Computed values

formula  space group  system  method  remark  result
cubic titanium carbide  #225  Sb impurity, rich limits set by the pure elements or spontaneous vacancies, ignoring other compounds  RPBE on r2SCAN geometries  not checked against measurements  equilibrium activation energy of diffusion as an interstitial, from its most stable site (Ti-rich) 8.28 eV; equilibrium activation energy of diffusion as an interstitial, from its most stable site (C-rich) 8.78 eV
amorphous mixed oxide of indium, gallium and zinc in the atomic proportions 3:2:1  -  In atom (neighbours O at 2.14, 2.18, 2.20, 2.21, 2.27 and 2.27 Å; nearest metal Ga at 2.99 Å), defect-free, quenched sample 7  LAK ΔSCF on r2SCAN geometries  not checked against measurements; a learned potential made the glass  core-level In 3d binding-energy shift (relative to its element's mean in the defect-free film) -0.24 eV
aluminum antimonide  -  O(i), neutral  DFT (PBEsol)  from a small supercell, whose images affect the defect strongly; rough, as an atom is too loosely held to be harmonic  on-site force constant of O (softest direction) 0.4 eV/Å²; on-site force constant of O (intermediate direction) 2.9 eV/Å²; on-site force constant of O (stiffest direction) 40.9 eV/Å²
amorphous In-Zn oxide (In:Zn = 5:1)  -  O atom (bonded to 3 In and 1 Zn; 3.52 Å from the defect) at interstitial H (charge -1; as a hydroxyl; nearest metals In at 2.4 Å, In at 2.7 Å, In at 2.8 Å, In at 2.8 Å and Zn at 3.2 Å)  HSE06 on r2SCAN geometries  such values missed their lab check; a learned potential made the glass; it may ionize in a larger cell; metals trap two of the electrons, and in HSE06 such forms are almost never as stable as charge +1; includes a lasting rearrangement of the glass  quadrupole coupling C_Q of ¹⁷O 2.85 MHz
the reaction cyclo[C(CF3)CHC(CF3)OSiHO]* → cyclo[C(CF3)CHC(CF3)OSiO]* + H* on Ir(111)  -  -  optB88-vdW//rev-vdW-DF2  the same calculation in rev-vdW-DF2 missed its lab check; the saddle is mainly another motion than the bond's breaking  activation barrier from the adsorbed reactant 0.75 eV
HfO2  Pca21  vacancy of Hf next to interstitial H, charge -1, C1 symmetry, local vibrational mode: the 3rd highest of 3, mainly a stretch of O-O  r2SCAN meta-GGA  -  share of the mode's kinetic energy (on the defect's O) 0.53; share of the mode's kinetic energy (on an O 1.49 Å from the defect's O) 0.46
reaction Ni(tmeda)Cl2(g) + 3 SiH4(g) → NiSi2(s) + tmeda(g) + SiCl2(g) + 6 H2(g)  -  tmeda: tetramethylethylenediamine  ωB97M-V with measured sublimation enthalpies and rev-vdW-DF2's formation energy of the solid  this method missed its lab check  reaction enthalpy at 298 K -0.34 eV
In2O3(111) (bixbyite, clean surface)  -  N atom (bonded to 2 H and C, and to In of the surface; donating an H bond to O) of intact adsorbed aniline, coverage 0.56 per nm²  r2SCAN ΔSCF on r2SCAN+rVV10 geometries  -  core-level N 1s binding energy (from the vacuum level of the adsorbate-free surface, calibrated to one measured line) 405.43 eV
rutile SnO2  P42/mnm  Cu on Sn's site, charge 0, spin 3/2, about C2v symmetry, nucleus: Sn with 6 O at 2.05 to 2.08 Å, 3.69 Å from the atom with the most spin, mean of 4 alike  HSE06 hybrid DFT  the ground state is unsure; the isotropic part lacks core polarization  isotropic ¹¹⁹Sn hyperfine coupling a 17.0 MHz; axial ¹¹⁹Sn hyperfine coupling b (A∥ = a + 2b) -1.61 MHz
monoclinic ZrO2  P21/c  Ag on Zr's site, net spin 0 μB at charge +1 and 1 μB at charge 0  r2SCAN meta-GGA  the same atoms are lower as another defect; the spin is unsure; one charge is never the lowest (negative U); one vibration describes it poorly; from an extrapolated curve; such values missed their lab check  Huang Rhys factor (charge +1, from the geometry of charge 0) 37
slab of Al0.25Ga0.75N with Si3N4-covered polar faces  -  N vacancy (charge -1; 3.3 Å into the Al0.25Ga0.75N from the interface at the N face (000-1) of Al0.25Ga0.75N; nearest its centre are Ga at 1.8 Å, Ga at 1.9 Å and Ga at 1.9 Å) in a stack  PBEsol on HSE06 geometries  atoms' shifts narrowly missed their lab check; one small model of the interface  initial-state N 1s binding-energy shift caused by the defect (one atom 3.3 Å from the defect's centre, the higher in value of 2 sorts there) -0.16 eV; initial-state Ga 2p binding-energy shift caused by the defect (one atom 3.3 Å from the defect's centre) -0.35 eV
SiH2Cl on C6H6-precovered (1.8 nm⁻²) Si-terminated tetragonal MoSi2(112)  -  1.65 nm² cell  rev-vdW-DF2  this method missed its lab check on clean surfaces; an adsorbed state may be short-lived; the clean surface's cell may differ in width  change in adsorption energy from the clean surface (positive if weaker) 0.12 eV
oxygen vacancy near the interface of silicon (111) with SiO2  -  2.4 Å into the amorphous SiO2 from interface 1, at a site bonded to 2 Si, Fermi level at the VBM of Si, against O2 molecules  HSE06 hybrid DFT  one site in one model; its rebonding leaves an atom further out short of a bond; not checked against measurements  formation energy (charge +2) 6.05 eV
reaction Ti(CH3CH(CH3)O)2N* → Ti(CH3CH(CH3)O)N* + CH3CH(CH3)O* on N/Ti-terminated TiN(100)  -  -  harmonic transition-state theory on RPBE//rev-vdW-DF2  -  log10 of the forward rate constant in s⁻¹ (200 °C) -7.2; log10 of the forward rate constant in s⁻¹ (300 °C) -3.8; log10 of the forward rate constant in s⁻¹ (400 °C) -1.5; log10 of the backward rate constant in s⁻¹ (300 °C, per site at unit coverages) 6.0
Pca2₁ Hf0.5Zr0.5O2 with Si on 3.12% and Ce on 3.12% of the cation sites  -  stress-free, one quasi-random Hf15Zr15SiCeO64 cell  HSE06 hybrid DFT  not checked against measurements  mean optical permittivity 4.56
gallium zinc oxide (amorphous, 5 Ga per 1 Zn)  -  O atom (neighbours Ga at 1.87 Å (which has 4 O), Ga at 1.92 Å (4 O), Ga at 1.92 Å (4 O); 2.08 Å from the defect) at an O vacancy (charge +2; the missing O was bonded to 4 Ga; nearest metals Ga at 2.0 Å, Ga at 2.1 Å, Ga at 2.3 Å, Ga at 2.4 Å and Ga at 3.6 Å), 1 eV broadening, energy scale calibrated to ZnO's measured peak  r2SCAN with half a core hole  such values missed their lab check; a learned potential made the glass  onset of the O K-edge absorption (where the cross-section reaches 0.25 Mb) 533.14 eV; centroid of the O K-edge absorption (over 528 to 548 eV) 538.97 eV; peak energy of the O K-edge absorption (1st of 2 peaks) 535.6 eV; peak energy of the O K-edge absorption (2nd of 2 peaks) 538.5 eV
the aqueous cleavage of the Ge-Ge bond of Ge(OH)F2-GeH3 (a cluster model of germanium) by F⁻  -  3 further explicit waters, etchant at 1 mol/L, associative path  ωB97M-V/SMD//B3LYP-D4  this method missed its lab check; B3LYP-D4 and ωB97M-V disagree, so the saddle may be misplaced; ωB97M-V's barriers for Ge and SiGe are far above those from measured etch rates  gas-phase electronic part of the Gibbs energy barrier at 25 °C -25.3 kJ/mol; continuum solvation part of the Gibbs energy barrier at 25 °C 91.1 kJ/mol; zero-point part of the Gibbs energy barrier at 25 °C 8.3 kJ/mol; thermal enthalpy part of the Gibbs energy barrier at 25 °C -6.8 kJ/mol; entropic (-TΔS) part of the Gibbs energy barrier at 25 °C 72.2 kJ/mol
heavily Br-doped γ-InSe (R3m), [Br] = 3.4×10²⁰ cm⁻³ (2% of Se sites)  -  bulk layered crystal, periodic array of neutral dopants, site beside 3 In (in its layer's upper half, along z), at the undoped r2SCAN+rVV10 lattice, site symmetry 3m, no spin-orbit coupling  LAK on r2SCAN+rVV10 geometries  not checked against measurements; another form is close in energy, and other methods may prefer it  band velocity relative to the undoped band's (corrected for the array's band folding, at the Fermi surface) 0.97; spectral weight kept by the unfolded band (at the Fermi surface) 85 %; share of the band on Br (at the Fermi surface) 3.3 %; share of the band on the replaced atom before doping (at the Fermi surface) 0.7 %
Si dangling bond back-bonded to two Si and one O near the HfSiO4/Si(001) interface  -  0.7 Å into the Si from interface 1, the upper (001) face of Si against HfSiO4, total charge 0, reaction: Si• + H2O → Si-OH + H  RPBE  one path at one site in one model; the released atom ends up bonded, not free; more than one step, with one saddle converged; not checked against measurements  reverse barrier 0.78 eV
clean NiSi(010) slab (Miller indices referred to the Pnma cell with b shortest)  -  Si atom (bonded to 2 C and 2 Cl) of intact adsorbed SiMe2Cl2, coverage 0.89 per nm²  RPBE ΔSCF on r2SCAN+rVV10 geometries  its lab check passed, but had no case like this; the thin slab distorts; the surface is metastable, as it has a lower form; at best metastable, as a reacted form is lower  core-level Si 2p3/2 binding energy (from the Fermi level, calibrated to one measured line) 102.45 eV; core-level Si 2p3/2 binding-energy shift (relative to the substrate's own line) 2.78 eV
clean Ru(0001)  -  band of the antisymmetric C-H stretch of CH3 bonded to N (2 modes per cell) at the reacting site after the step NMe2* → MeN=CH2* + H* (earlier: NMe2 is adsorbed alone), 1.0 nm² cell  rev-vdW-DF2  such values missed their lab check in r2SCAN+rVV10; the product may have lower forms  harmonic wavenumber (intensity-weighted mean) 2936 cm-1
aqueous cleavage of the Zn-O bond of Zn(OH)(H2O)2-OZn(OH)(H2O)2 (a cluster model of an oxide of In, Ga, Zn or Sn, such as IGZO or ITO) by HF2⁻ with NH4⁺  -  3 further explicit waters, etchant at 1 mol/L, its parts already together, a path on which the metal first binds the new group  ωB97M-V/SMD//B3LYP-D4  this method missed its lab check; includes the metal's uptake of water; the metal may hold too few waters; forms with a further bridge, which can be much lower, were left out  electronic energy of the reactant complex relative to the separated reactants -121.4 kJ/mol; electronic energy of the first transition state relative to the separated reactants (Zn-F forms) -111.0 kJ/mol; electronic energy of the second transition state relative to the separated reactants (Zn-O breaks) -91.2 kJ/mol; electronic energy of the product complex relative to the separated reactants -111.0 kJ/mol
hydroxylated hexagonal-phase La2O3 (0001) (OH coverage = 10.0 nm⁻²)  -  reaction OH* + tBuOH → OtBu* + H2O (surface group's replacement), 1.20 nm² cell  rev-vdW-DF2//r2SCAN+rVV10  not checked against measurements  adsorption energy before reaction (negative if bound) -1.04 eV
tungsten  #229  ordered alloy formed by replacing 1 out of every 16 W atoms with Mn, neutral W15Mn cell of symmetry Pm-3m, in tension along [100], other stresses relaxed  RPBE  -  true tensile stress (at 1% tensile strain) 3.53 GPa; true tensile stress (at 2.5% tensile strain) 8.32 GPa; true tensile stress (at 5% tensile strain) 15.0 GPa; true tensile stress (at 7.5% tensile strain) 20.0 GPa; true tensile stress (at 10% tensile strain) 23.1 GPa; true tensile stress (at 12.5% tensile strain) 24.5 GPa
GaF3(01-12) at its sixfold site  -  reaction Ga(hfac)3* → Ga vacancy + Ga(hfac)3(g) at a top Ga atom (originally bonded to 6 F), 2.01 nm² cell  RPBE//r2SCAN+rVV10  not checked against measurements; a state may be metastable  desorption energy of the etch product -1.49 eV
hydroxylated anatase TiO2(001), with 4.7 terminal OH per nm²  -  Ti atom (bonded to 4 Cl, and to O of the surface) of intact adsorbed TiCl4, coverage 0.78 per nm²  r2SCAN+rVV10  the real surface's full reconstruction is left out; a bond of the surface opens  shortest bond length Ti-Cl 2.25 Å; longest bond length Ti-Cl 2.37 Å; bond length Ti-O (to the surface) 1.75 Å; height above the adsorbate-free surface's top heavy atom 1.0 Å
three-pulse ALD cycle of NiCp2 then HI then H2 depositing Ni thermally on Ni(111)  -  doses: 10 Pa for 2 s then 100 Pa for 10 s then 100 Pa for 10 s, with 5 s purges  a mean-field microkinetic model on r2SCAN+rVV10//rev-vdW-DF2 (worse than guessing on published processes)  this model missed its lab check; the model has no sink for the precursor's carbon, so any that stays limits growth; self-limited growth, with solid C favoured  net Ni growth per cycle (200 °C) 0.47 atoms/nm²
amorphous mixed oxide of indium, gallium and zinc in the atomic proportions 2:1:3  -  In atom (with a share of the trapped electrons; neighbours O at 2.08, 2.19, 2.25 and 2.64 Å; nearest metal Ga at 2.58 Å; 3.75 Å from the defect) at interstitial H (charge -1; as a hydroxyl; nearest metals Zn at 2.4 Å, Ga at 2.5 Å, Ga at 2.5 Å, Ga at 2.6 Å and Zn at 3.3 Å)  r2SCAN ΔSCF  not checked against measurements; a learned potential made the glass; metals trap two of the electrons, and in HSE06 such forms are almost never as stable as charge +1; includes a lasting rearrangement of the glass; without the cell's charged background, about 0.2 eV higher per unit of positive charge  core-level In 3d binding-energy shift (relative to its element's mean in the defect-free film) -0.28 eV
InAlP2 (P-4m2) with Cd on 3.12% of the Al sites (3.4×10²⁰ cm⁻³)  -  ordered alloy, periodic array of neutral dopants, at the undoped r2SCAN lattice, no spin-orbit coupling  r2SCAN meta-GGA  not checked against measurements  dopant scattering potential for holes (rms matrix element times cell volume, between states 0.48 Å⁻¹ apart and 0.17 eV from the band edge) 160 eV Å³
cubic Al8SbAs7  #216  Si(Sb), an ordered alloy  r2SCAN with HSE06 band edges  may be too deep; only probably shallow; this method missed its lab check  transition level above valence band (0/-1) 0.18 eV; transition level below conduction band (0/-1) 1.48 eV
amorphous mixed oxide of indium, gallium and zinc in the atomic proportions 1:4:1  -  O atom (bonded to 2 In and 2 Ga; 3.73 Å from the defect) at interstitial H (charge -1; as H on metal; nearest metals Ga at 1.7 Å, Ga at 1.8 Å, Ga at 2.6 Å, Zn at 2.7 Å and In at 3.1 Å)  r2SCAN meta-GGA  not checked against measurements; a learned potential made the glass; usually not the lowest form at this charge; without the cell's charged background, about 0.2 eV higher per unit of positive charge; with the core hole its sign may differ  initial-state O 1s binding-energy shift (relative to its element's mean in the defect-free film) 0.23 eV; initial-state O 1s binding-energy shift (relative to the same atom without the defect) -0.09 eV
indium gallium oxide (amorphous, 2 In per 1 Ga)  -  O atom (bonded to 2 In and 1 Ga at 1.95 to 2.13 Å), defect-free, quenched sample 7  HSE06 on r2SCAN geometries  such values missed their lab check; a learned potential made the glass  quadrupole coupling C_Q of ¹⁷O 4.82 MHz